{"compound": "MgY₂Ni₄Si₃", "space_group": "P4̄m2", "system": "+1.5% biaxial strain in the (110) plane", "method": "rMGGAC", "theoretical bandgap energy [eV]": 0.0}